Computed values

compound & system & method & remark & result \\
\hline
clean Co(0001) & Ru atom (bonded to 7 C, and to Co of the surface) of intact adsorbed tricarbonyl(1,3-cyclohexadiene)ruthenium, at a coverage of 1.19/nm² & r2SCAN ΔSCF on r2SCAN+rVV10 geometries & not checked against measurements; less sure for a transition metal in a compound & core-level Ru 3d5/2 binding-energy shift (relative to Ru bonded to 7 C in gaseous Ru(chd)(CO)3, after adding the adsorbate-free surface's work function) -1.92 eV; initial-state part of the Ru 3d5/2 shift (relative to Ru bonded to 7 C in gaseous Ru(chd)(CO)3, after adding the adsorbate-free surface's work function) 0.60 eV; final-state (screening) part of the Ru 3d5/2 shift (relative to Ru bonded to 7 C in gaseous Ru(chd)(CO)3, after adding the adsorbate-free surface's work function) -2.52 eV \\
Si0.5Ge0.5(100), with OH on each dimer's Si and H on its Ge, on alternate sides of the row & Ru atom (in O3Ru; bonded to 3 O, and to Ge of the surface) of reacted RuO4 (split into O2Ru (on Ge and Si), O (on Si) and O (on Ge and Si)), coverage 0.82 per nm² & HSE06 ΔSCF on r2SCAN+rVV10 geometries & not checked against measurements; one random arrangement of the alloy; other products may be lower; less sure, as electrons probably drifted into a level that the hole pulls down; less sure for a transition metal in a compound & shift in Ru 3d5/2 core ionisation energy relative to ruthenium attached to 4 O in RuO4 gas -9.97 eV \\
dimerized Si(100) (2×1) with a monolayer of F, one on each dimer atom & Ru atom (in O2Ru; bonded to 2 O, and to 2 Si of the surface) of reacted RuO4 (split into O2Ru (on Si) and 2 × O (on Si)), at a coverage of 0.85/nm² & r2SCAN ΔSCF on r2SCAN+rVV10 geometries & not checked against measurements; other products may be lower; less sure, as electrons probably drifted into a level that the hole pulls down; less sure for a transition metal in a compound & shift in Ru 3d5/2 core ionisation energy relative to ruthenium attached to 4 O in RuO4 gas -7.31 eV; Ru 3d5/2 final-state shift (screening part only) vs. Ru bonded to 4 O in RuO4(g) -3.82 eV \\
clean Cu2O(111) & Ru atom (bonded to 10 C) of intact adsorbed Ru(EtCp)2, at a coverage of 0.81/nm² & HSE06 ΔSCF on r2SCAN+rVV10 geometries & not checked against measurements; another termination may be more stable; the surface is metastable, as it has a lower form; less sure, as electrons probably drifted into a level that the hole pulls down; less sure for a transition metal in a compound & core-level Ru 3d5/2 binding-energy shift (relative to Ru bonded to 10 C in gaseous Ru(EtCp)2) 0.23 eV \\